- perovskite SrTiO3 with 1 Ti replaced by Zr in a supercell of 4 formula units, film orientation: (001), biaxial strain: -2%, space group: P4, axes: pseudocubic with a ≤ b, single domain, temperature: 0 K, fixed strain: r²SCAN+rVV10 with PBEsol's Born charges and ε∞ (remark: this method missed its lab check; for one orientation of the dopants; the cell is polar, so this may be a frozen ferroelectric's response; omits the quantum motion that keeps real SrTiO3 non-polar) secant permittivity along the film normal between ±1 MV/cm 40.9, field-induced polarization perpendicular to the film at 1 MV/cm, for the stiffer field polarity 3.40 μC/cm², energy density ∫E dP on charging to 1 MV/cm in the stiffer of the two out-of-plane directions 1.68 J/cm³
- surface-bound PF3 on the (211) facet of rhodium, surface cell area 1.07 nm²: rev-vdW-DF2 (remark: a forced packing, past saturation) ΔE_ads per adsorbate (mean, 7.5 nm^-2, negative = exothermic) -1.06 eV
- a-Si3N4 surface bearing 4.3 NH2 groups and 4.3 NH groups per nm², reaction N-H* + Hf(NMe2)4 → N-Hf(NMe2)3* + HNMe2 (Hf(NMe2)4 = tetrakis(dimethylamido)hafnium) at a full inhibitor layer of HCOOH (bound by HCOOH + NH2* → CHO2* + NH3; 4.3 per nm²), 1.16 nm² supercell: ωB97M-V//r²SCAN+rVV10 (remark: not checked against measurements; an unconfirmed saddle; its edge-sharing tetrahedra may be unusually reactive; one patch of a glass that a learned potential made; the slab has a lower form) transition-state energy relative to the separated reactants -0.39 eV, ETS − EIS, with the adsorbed state as initial state (IS) 0.71 eV, shift of the transition-state energy by the inhibitor, inhibited less uninhibited surface, each at its best site 0.60 eV
- zirconium trialuminide (Al3Zr) (space group I4/mmm), Ni_Al defect, D0_23-ordered, aluminum site at Wyckoff 4c: PBEsol + defect scattering theory (remark: not checked against measurements; may not be converged with the cell's size) Tr(Δρ0)/(3c) (c → 0) 13.4 μΩ cm per at.%
- C54 titanium disilicide, Mn_Ti–V_Ti complex, most stable configuration on the diffusion path: PBEsol (remark: not checked against measurements) local magnetic moment on the solute atom 0.0 Bohr magnetons, total magnetization change on defect formation 0.0 Bohr magnetons
- N2H4/cubic TaN(100) adsorption system (bare surface, distorted), molecular adsorption, coverage 0.65 nm⁻²: rev-vdW-DF2 (remark: the thin slab distorts; the surface is metastable, as it has a lower form) shortest interfacial N-Ta bond, adsorbate N to substrate Ta 2.35 Å
- (2×1)-reconstructed Si(100) surface with each dimer capped by one OH and one H and all OH on the same side of the row, band of the umbrella of CH3 bonded to C (mixed with the wag of CH2 bonded to C and N; 3 modes per cell) at the reacting site after the step O-H* + Hf(NEtMe)4 → O-Hf(NEtMe)3* + HNEtMe, cell area 1.2 nm²: r²SCAN+rVV10 (remark: the product may have lower forms) relative weight of the specified vibration in the band 65 %
- gas-phase reaction SnMe3(SiMe3) → SnMe3 + SiMe3: a collision-limit estimate on r²SCAN-D4//PBE0-D3(BJ) (remark: not checked against measurements) upper-limit estimate of log10(k∞ / s⁻¹) at T = 200 °C -9.9, upper-limit estimate of log10(k∞ / s⁻¹) at T = 300 °C -4.9, upper-limit estimate of log10(k∞ / s⁻¹) at T = 400 °C -1.4
- hydroxylated anatase TiO2(001) (4.7 terminal OH per nm²) with adsorbed BF3, molecular adsorption, coverage 0.78 nm⁻²: rev-vdW-DF2//r²SCAN+rVV10 (remark: not checked against measurements; the real surface's reconstruction is left out) adsorption energy, negative when adsorption is favourable -0.84 eV
- neutral Rb atom interacting with a neutral Tl atom in vacuum, vs. Ecm, classical scattering on the repulsive part of V(r), lowest state found: scalar-relativistic PBE0 (remark: not checked against measurements) transport cross-section σtr at E = 100 eV 5.57 Å², transport cross-section σtr at E = 300 eV 3.50 Å², transport cross-section σtr at E = 1000 eV 1.99 Å², transport cross-section σtr at E = 3000 eV 1.09 Å²
- the reaction RuH2(PF3)3* → RuH2(PF3)2* + PF3* on Al-terminated RuAl(100): harmonic transition-state theory on RPBE//rev-vdW-DF2 log10(kf/s⁻¹) at 200 °C 8.4, log10(kf/s⁻¹) at 300 °C 9.2, log10(kf/s⁻¹) at 400 °C 9.8
- hydroxylated α-quartz SiO2(0001) surface with a geminal silanol density of 9.7 OH/nm², etch step (*O)SiF3 + CF2(g) → SiF3-CF2-*O (CF2 inserting into the Si-O back bond; once the site has reacted with 1 HF), 1.44 nm² surface cell: rev-vdW-DF2//r²SCAN+rVV10 (remark: not checked against measurements) adsorption energy before reaction (negative if bound) -0.35 eV, E(product) − E(separated reactants) -0.59 eV
- N_O in low-density a-InGaZnO4 (5.24 g/cm³), site average, EF at the conduction-band edge, referenced to ½N2 and ½O2: HISS (remark: a learned potential made the glass; not checked against measurements, and a related check on crystals missed) energy required to form the defect in charge state +1 6.57 eV, energy required to form the defect in charge state -1 3.64 eV
- zinc-blende GeSi (space group F-43m), Be on Si's site, ordered model, charge -2: HSE06 d(Be–Ge) for the 4 closest Ge atoms 2.24 Å, Be–Ge bond-stretching stiffness for each of the 4 Ge atoms closest to Be 5.6 eV/Å²
- amorphous In-Ga oxide (In:Ga = 1:5), In atom (neighbours O at 2.07, 2.10, 2.14 and 2.18 Å; nearest metal Ga at 2.90 Å; 3.94 Å from the defect) with the most spin in its sphere at an O vacancy holding one H (charge 0; as H on metal; the missing O was bonded to 1 In and 2 Ga; nearest metals Ga at 1.8 Å, In at 2.1 Å, Ga at 2.7 Å, Ga at 3.5 Å and Ga at 3.6 Å): LAK on r²SCAN geometries (remark: a learned potential made the glass; it may ionize in a larger cell; this form is never the stable one in HSE06) s-orbital spin population in the atom's PAW sphere 0.166 electrons, p-projected spin density integrated over the atomic PAW sphere 0.058 electrons, atomic d spin population ρd within the PAW radius 0.000 electrons
- amorphous 1:3:2 indium-gallium-zinc oxide, O atom (bonded to 1 In, 2 Ga and 1 Zn at 1.83 to 2.43 Å), pristine structure from quench run 4: r²SCAN with semicore states (remark: such values missed their lab check; a learned potential made the glass) ¹⁷O QCC (C_Q) -3.01 MHz